Simulation summary

With HSE06 with spin-orbit coupling, we obtain for AsIn3P3Tl in Pmm2 a Rashba spin-orbit coupling parameter at the bottom of the conduction band in HSE06 of 0.20 eV Å, a HSE06 valence-band-edge Rashba constant of 0.06 eV Å, a HSE06 overall share of conduction-band-edge spins along a single axis of 51 %, an offset of the smallest direct gap above the band gap from the HSE06 hybrid functional with spin-orbit interaction of 0.00 eV, an overall single-axis fraction of the VBM spin texture (HSE06) of 76 % and a valence-band-edge valley splitting calculated with HSE06 of 0.000 meV.
With HSE06 with spin-orbit coupling, we obtain for BrCdI in Pmn21 a Rashba spin-orbit coupling parameter at the bottom of the conduction band in HSE06 of 0.38 eV Å, a fraction of the CBM spin texture along a single axis (HSE06) of 55 %, a HSE06 overall share of conduction-band-edge spins along a single axis of 55 %, a valence-band-edge valley splitting calculated with HSE06 of 0.000 meV and an offset of the smallest direct gap above the band gap from the HSE06 hybrid functional with spin-orbit interaction of 0.03 eV.